Q: What does DFT (r2SCAN) give for La13CoPdBi10Te3 in R3?
A: The mass per unit volume is 7.64 g/cc, the decomposition energy (negative if stable) is 65 meV/atom, the cohesive energy Ec is 4.51 eV/atom and the electronic density of states at the Fermi level N(EF) is 0.35 per eV per atom.

Q: What does DFT (r2SCAN) give for barium tin molybdenum nitride (Ba2SnMo2N4) in P-1?
A: The mass per unit volume is 5.61 g/cc, the decomposition energy (negative if stable) is 113 meV/atom, the cohesive energy Ec is 4.91 eV/atom and the electronic density of states at the Fermi level N(EF) is 0.27 per eV per atom.

Q: What does DFT (r2SCAN) give for copper nickel aluminum telluride (Cu6NiAl7Te14) in P-4m2?
A: The mass per unit volume is 5.26 g/cc, the decomposition energy (negative if stable) is 29 meV/atom, the cohesive energy Ec is 3.43 eV/atom and the electronic density of states at the Fermi level N(EF) is 0.06 per eV per atom.

Q: What does DFT (r2SCAN) give for titanium germanide (TiGe) in Pnma?
A: The mass per unit volume is 6.28 g/cc, the decomposition energy (negative if stable) is 35 meV/atom, the cohesive energy Ec is 4.91 eV/atom and the electronic density of states at the Fermi level N(EF) is 0.22 per eV per atom.
Experiment gives TiGe (orthorhombic, Pmm2) a density of 5.86 g/cm³.

Task: estimate the r²SCAN+rVV10 result for chromium zinc phosphide (CrZn3P4) in Pc.
Answer: mass per unit volume 4.58 g/cc, decomposition energy (negative if stable) 143 meV/atom and cohesive energy Ec 3.08 eV/atom

Task: estimate the DFT (r2SCAN) result for CaTiRhAgBi3 in Pmm2.
Answer: mass per unit volume 9.04 g/cc, decomposition energy (negative if stable) 66 meV/atom, cohesive energy Ec 3.60 eV/atom and electronic density of states at the Fermi level N(EF) 0.33 per eV per atom

Q: What does DFT (r2SCAN) give for hafnium tungsten nitride (Hf3WN6) in Pcca?
A: The mass per unit volume is 10.83 g/cc, the decomposition energy (negative if stable) is 21 meV/atom and the cohesive energy Ec is 7.04 eV/atom.

Task: estimate the r²SCAN+U result for sodium cobalt tantalum oxide (NaCoTaO4) in P3.
Answer: mass per unit volume 6.50 g/cc and decomposition energy (negative if stable) 46 meV/atom